DFT results

With r²SCAN, against HSE06's band edges, we obtain for a substitutional Ca impurity at the La site in La2GaAlO6 (space group R-3) a dopant acceptor level above the valence-band top of 0.72 eV and a defect's deepest level, from the nearer band edge of 0.72 eV. Calculations on Al on Si's site in Si4TeSe7 (space group P2) with r²SCAN, against HSE06's band edges yield a dopant acceptor level above the valence-band top of 0.77 eV and a defect's deepest level, from the nearer band edge of 0.77 eV. Calculations on a substitutional Li impurity at the Be site in CdBeSiS4 (space group I-4) with r²SCAN+rVV10, against HSE06's band edges yield a dopant acceptor level above the valence-band top of 0.77 eV and a defect's deepest level, from the nearer band edge of 0.77 eV. With r²SCAN+rVV10, against HSE06's band edges, we obtain for Na on Mg's site in Rb2LiCuMg2Te4 (space group C222) a dopant acceptor level above the valence-band top of 0.62 eV and a defect's deepest level, from the nearer band edge of 0.62 eV. Calculations on a substitutional B impurity at the C site in C8H (space group P-3m1) with r²SCAN+rVV10, against HSE06's band edges yield a dopant acceptor level above the valence-band top of 0.35 eV and a defect's deepest level, from the nearer band edge of 0.35 eV. Calculations on a substitutional N impurity at the O site in Ba2Sr2CdSc2HfO8Te2 (space group I-4m2) with r²SCAN, against HSE06's band edges yield a dopant acceptor level above the valence-band top of 0.25 eV and a defect's deepest level, from the nearer band edge of 0.25 eV. Calculations on a substitutional Li impurity at the Be site in Be3(SH)2Se2 (space group Fdd2) with r²SCAN+rVV10, against HSE06's band edges yield a dopant acceptor level above the valence-band top of 0.97 eV and a defect's deepest level, from the nearer band edge of 0.97 eV. With r²SCAN+rVV10, against HSE06's band edges, we obtain for Ca on Y's site in Y2Pd2O7 (space group Fd-3m) a dopant acceptor level above the valence-band top of 0.31 eV and a defect's deepest level, from the nearer band edge of 0.31 eV. Calculations on a substitutional S impurity at the Cl site in silver tetrachloropalladate (space group Cmce) with r²SCAN+rVV10, against HSE06's band edges yield a dopant acceptor level above the valence-band top of 0.98 eV and a defect's deepest level, from the nearer band edge of 0.98 eV. Calculations on a substitutional Cu impurity at the Zn site in Cs2Zn2BeTe4 (space group Ibam) with r²SCAN, against HSE06's band edges yield a dopant acceptor level above the valence-band top of 1.03 eV and a defect's deepest level, from the nearer band edge of 1.03 eV. Calculations on As on Se's site in KPrSe2 (space group R-3m) with r²SCAN+rVV10, against HSE06's band edges (remark: 4f levels left out) yield a dopant acceptor level above the valence-band top of 1.17 eV. Calculations on a substitutional N impurity at the O site in aluminum oxyiodide (space group Pca2_1) with a hydrogen-like model (on r²SCAN+rVV10's band mass) (remark: a hydrogen-like estimate) yield a dopant acceptor level above the valence-band top of 0.22 eV and a defect's deepest level, from the nearer band edge of 0.22 eV. With r²SCAN, against HSE06's band edges, we obtain for Ga on Ge's site in LiAgBeGeS4 (space group Pc) a dopant acceptor level above the valence-band top of 0.50 eV and a defect's deepest level, from the nearer band edge of 0.50 eV. Calculations on a substitutional Na impurity at the Ca site in Ca2SeS (space group P-6m2) with r²SCAN, against HSE06's band edges yield a dopant acceptor level above the valence-band top of 0.24 eV and a defect's deepest level, from the nearer band edge of 0.24 eV. With r²SCAN, against HSE06's band edges, we obtain for Be on B's site in SnB2O4 (space group Pbcn) a dopant acceptor level above the valence-band top of 0.52 eV and a defect's deepest level, from the nearer band edge of 0.52 eV. With r²SCAN+rVV10, against HSE06's band edges, we obtain for a substitutional Si impurity at the P site in IrPS (space group P2_13) a dopant acceptor level above the valence-band top of 0.25 eV and a defect's deepest level, from the nearer band edge of 0.25 eV. With r²SCAN+rVV10, against HSE06's band edges, we obtain for K on Ba's site in Na3LiBa4Te4F4 (space group P-42m) a dopant acceptor level above the valence-band top of 0.57 eV and a defect's deepest level, from the nearer band edge of 0.57 eV. With r²SCAN, against HSE06's band edges, we obtain for a substitutional Al impurity at the Si site in Cd2Si3Se8 (space group P-4) a dopant acceptor level above the valence-band top of 0.64 eV and a defect's deepest level, from the nearer band edge of 0.64 eV. Calculations on Li on Be's site in BeBr2 (space group Ibam) with r²SCAN+rVV10, against HSE06's band edges yield a dopant acceptor level above the valence-band top of 1.83 eV and a defect's deepest level, from the nearer band edge of 1.83 eV. Calculations on a substitutional Be impurity at the Al site in AgAlSeS (space group Pna2_1) with r²SCAN+rVV10, against HSE06's band edges yield a dopant acceptor level above the valence-band top of 0.48 eV and a defect's deepest level, from the nearer band edge of 0.48 eV. Calculations on Al on Si's site in SiSe2 (space group I-42d) with r²SCAN, against HSE06's band edges yield a dopant acceptor level above the valence-band top of 0.63 eV and a defect's deepest level, from the nearer band edge of 0.63 eV. With r²SCAN+rVV10, against HSE06's band edges, we obtain for a substitutional N impurity at the O site in HfSnO3 (space group R-3) a dopant acceptor level above the valence-band top of 0.61 eV and a defect's deepest level, from the nearer band edge of 0.61 eV. Calculations on S on Cl's site in RbKPbSnBr2Cl4 (space group P21/m) with r²SCAN+rVV10, against HSE06's band edges yield a dopant acceptor level above the valence-band top of 1.46 eV. With r²SCAN, against HSE06's band edges, we obtain for a substitutional Ge impurity at the As site in wurtzite aluminum arsenide a dopant acceptor level above the valence-band top of 0.26 eV and a defect's deepest level, from the nearer band edge of 0.26 eV.